DFT results

the CH₂CHOH adsorbate on Ru(0001) was studied in rev-vdW-DF2 (remark: this method missed its lab check), where its adsorption energy, with more negative values meaning stronger binding equals -1.53 eV and its formation energy (gas-phase references: CH₄, H₂O, H₂) equals 1.42 eV.
the neutral aqueous hydrolysis of SiH₃-F at the Si–F bond (associative pathway in pure water, 3 extra explicit H2O) was studied in ωB97M-V/C-PCM//B3LYP-D4 (remark: this method missed its lab check), where its Gibbs energy change ΔG for forming the prereaction complex from the separated reactants at 25 °C equals 25.9 kJ/mol, its Gibbs energy change from the separated reactants to the first intermediate (adduct) at 25 °C equals 17.1 kJ/mol, its ΔG(separated reactants → adduct Int2) at 25 °C equals 72.8 kJ/mol and its G_rel of the product complex (25 °C, reference: infinitely separated reactants) equals 26.3 kJ/mol.
the gas-phase EI fragmentation PtOCl₂ + e⁻ → [PtCl₂]⁺ + O + 2e⁻ was studied in B2GP-PLYP-D3(BJ)//ωB97X-D3(BJ) (remark: not checked against measurements; a ground state's spin is unsure), where its thermochemical threshold Eth(0 K) equals 12.99 eV.
Within RPBE//r²SCAN+rVV10, the etch step *Zr + *OH + HCl(g) → *Zr-Cl + H2O(g) (HCl turning OH into H2O; once the site has reacted with 1 HCl) on adsorbate-free m-ZrO₂(1̄11) (in-plane supercell area: 1.33 nm2) (remark: not checked against measurements) is found to have a reactant adsorption energy before reaction (negative means binding) of 0.04 eV and an energy of reaction from the isolated reactants to the adsorbed products, without desorption of -0.29 eV.